[r²SCAN + T-matrix and Boltzmann transport] zinc-blende silicon carbide, K_Si center, charge +1, 2 unpaired electrons, no free-carrier scattering, 1e20 defects/cm³ (remark: this method missed its lab check on dopants that give free carriers; the defect's scattering is probably a little low; leaves out scattering by the defect's spin or reorientation): mean phonon-defect scattering rate at 2 THz (force-constant perturbation only) = 0.85 ns⁻¹, mean phonon-defect scattering rate at 3 THz (force-constant perturbation only) = 6.0 ns⁻¹, mean phonon-defect scattering rate at 4 THz (force-constant perturbation only) = 41 ns⁻¹, mean phonon-defect scattering rate at 6 THz (force-constant perturbation only) = 250 ns⁻¹, mean phonon-defect scattering rate at 8 THz (force-constant perturbation only) = 130 ns⁻¹, mean phonon-defect scattering rate at 12 THz (force-constant perturbation only) = 94 ns⁻¹